Within HISS, the (11-20) facet of ordered Hg₀.₄Zn₀.₆Se₀.₄Te₀.₆ [R3m, #160] (thickness t = 6.5 Å) is found to have a CBM depth below vacuum of 3.86 eV.

Within r²SCAN+rVV10+SOC, a 2D slab of rhenium ditelluride [P-1, #2] (2L) is found to have a CBM depth below vacuum of 3.86 eV.

Within PBEsol, the (010) facet of ordered Hg₀.₅Zn₀.₅S₀.₅Se₀.₅ [Pm, #6] (thickness t = 10.1 Å) is found to have a CBM depth below vacuum of 4.45 eV.

Within PBEsol, the (110) surface of FrAt [Pm-3m] (16.5 Å film) is found to have a CBM depth below vacuum of 2.35 eV.

The (100) surface of SrCoRuGe2 [I-4m2] (8.2 Å film) was studied in HSE06, where its CBM depth below vacuum equals 3.83 eV.

The (11-20) facet of zinc telluride [P6₄22, #181] (thickness t = 7.1 Å) was studied in HSE06, where its CBM depth below vacuum equals 3.86 eV. As measured, ZnTe (F-43m) has an electron affinity of 3.5 eV (approximate value).

The (001) facet of SnSrF₆ [Fm-3m, #225] (thickness t = 4.4 Å) was studied in HISS+SOC, where its CBM depth below vacuum equals 2.40 eV.

Within PBEsol, the (010) facet of ZnSr₂NAs [P2₁/m, #11] (thickness t = 4.0 Å) is found to have a CBM depth below vacuum of 2.18 eV.

The (11-20) facet of VMnTlCl₆ [P312, #149] (thickness t = 6.3 Å) was studied in HSE06, where its CBM depth below vacuum equals 4.53 eV.

Within r2SCAN, the (11-20) facet of Cu₂MgSe₂ [R-3m, #166] (thickness t = 3.9 Å) is found to have a CBM depth below vacuum of 3.37 eV.

Within PBEsol, the (100) facet of KHBr₂ [I4/mcm, #140] (thickness t = 7.3 Å) is found to have a CBM depth below vacuum of 2.21 eV.

The (100) surface of FrCuO2 [Cmcm] (8.2 Å film) was studied in r²SCAN+D4, where its CBM depth below vacuum equals 2.83 eV.

The (100) surface of Zn5S4Se [I-4m2] (5.7 Å film) was studied in PBEsol+D3(BJ), where its CBM depth below vacuum equals 3.50 eV.

Within HSE06, the (111) surface of Ba2MgH6 [Fm-3m] (18.4 Å film) is found to have a CBM depth below vacuum of 0.78 eV.

Within r2SCAN, the (010) facet of CuAuCs₂Se₂ [C2/m, #12] (thickness t = 5.4 Å) is found to have a CBM depth below vacuum of 0.49 eV.

Within TASK, the (010) facet of FeSeS [P2₁/c, #14] (thickness t = 8.3 Å) is found to have a CBM depth below vacuum of 4.13 eV.

The (11-20) facet of AlZnAsS [R3m, #160] (thickness t = 3.9 Å) was studied in HSE06, where its CBM depth below vacuum equals 2.94 eV.

The (010) facet of AuScBaSe₃ [P2₁/m, #11] (thickness t = 8.1 Å) was studied in r2SCAN, where its CBM depth below vacuum equals 3.03 eV.

Within r2SCAN, the (100) facet of ordered PbS₀.₅Se₀.₅ [P4/nmm, #129] (thickness t = 13.0 Å) is found to have a CBM depth below vacuum of 3.40 eV.

Within r2SCAN, a slab model of the (100) surface of ZnSrAsF (≈8 Å thick, As → P substitution at the outermost As sites) is found to have a CBM depth below vacuum of 2.20 eV.

Within HISS, the (11-20) surface of TlCrVI6 [P312] (14.2 Å film) is found to have a CBM depth below vacuum of 4.78 eV.

Within HISS, the (110) surface of Ga2SiS [I-42d] (9.8 Å film) is found to have a CBM depth below vacuum of 4.11 eV.

Within HSE06+D3(BJ), a 2D slab of In₂Bi₂Sb₂Te₉ [Cm, #8] (2L) (remark: doubtful) is found to have a CBM depth below vacuum of 4.84 eV.

Within PBEsol, the (10-11) surface of In2Te3 [R-3c] (9.2 Å film) is found to have a CBM depth below vacuum of 4.85 eV.